{"formula": "K4Ag2AsP", "sg": "Amm2", "xc": "PET-OMAD-S (machine-learned potential)", "formation energy [eV/atom]": -0.35}